- ZnGeAsP [Cc, #9], (201̄)-oriented surface: r2SCAN meta-GGA surface energy 0.8 J/m2